Simulation summary

At the harmonic transition-state theory on optB88-vdW//rev-vdW-DF2 level, the reaction Ru(EtCp)(dmpd)* + O* → Ru(CH3C(CH)CHC(CH2)CH3)(EtCp)* + OH* on Ru(0001) precovered with 7.5 O per nm² (1.59 nm² cell, dmpd: 2,4-dimethylpentadienyl) (remark: the same calculation in rev-vdW-DF2 missed its lab check on clean surfaces' barriers; may be too fast, as any rise to the separated fragments isn't counted) shows a log10 of the forward rate constant in s⁻¹ (200 °C, per site at unit coverages) of 5.0, a log10 of the forward rate constant in s⁻¹ (300 °C, per site at unit coverages) of 6.5 and a log10 of the forward rate constant in s⁻¹ (400 °C, per site at unit coverages) of 7.5. At the harmonic transition-state theory on rev-vdW-DF2 level, MoF6* → MoF5* + F* on Mo(111) (remark: this method missed its lab check on barriers; the saddle is mainly another motion than the bond's breaking) shows a log10 of the forward rate constant in s⁻¹ (200 °C) of 10.4, a log10 of the forward rate constant in s⁻¹ (300 °C) of 10.5, a log10 of the forward rate constant in s⁻¹ (400 °C) of 10.6, a log10 of the backward rate constant in s⁻¹ (300 °C, per site at unit coverages) of -8.0 and a log10 of the reaction probability per collision from the gas (300 °C) of 0.0.